Crystal	Space group	System	Functional	Remark	Result
BiSbAlS4Br	Cm, No. 8	biaxially strained by -1.6% in the (001) plane	MACE-MPA-0+D3(BJ) (machine-learned potential)	-	softest optical mode frequency at q = 0 (negative if unstable) 50.36 cm^-1
In2BiS	R-3m, No. 166	-	GGA-PBEsol	-	formation energy per atom -0.15 eV per atom
HfTiSe2Te2	P3m1, No. 156	-	PET-OMAD-S (machine-learned potential)	doubtful: it includes the strain energy of another functional's geometry	formation energy per atom -0.98 eV per atom
NiGe3Se2Te2	Cm	on the lattice of SnGe3Se2Te2	HSE06 hybrid DFT	-	theoretical band gap Eg 0.00 eV
NbV3Fe4Sb4	P-43m	-	GGA-PBEsol	-	average volume per atom 16.0 A^3/atom
CaP4	P2_1/c, No. 14	-	r2SCAN meta-GGA	-	average volume per atom 23.2 A^3/atom
LiHSe	Ama2, No. 40	-	r2SCAN meta-GGA	-	static dielectric constant κ 5.1
TiMoAuAl	Pmmm, No. 47	-	GGA-PBEsol	-	formation energy per atom -0.40 eV per atom
SrBi2ZrO6	R3, No. 146	P = 8 GPa	GGA-PBEsol	-	average volume per atom 14.3 A^3/atom
KFeO3	R3, No. 146	-	HSE06 hybrid DFT	-	net spin moment 0.00 μB per atom
AlAu2Cu9	P-3m1, No. 164	-	optB88-vdW	-	theoretical band gap Eg 0.00 eV
Ga3AlP2Sb2	Cmm2, No. 35	ε_[001] = +1.5%, uniaxial	HSE06 hybrid DFT	-	d_max from P to its first coordination shell 2.436 angstrom; average lateral strain -0.444 %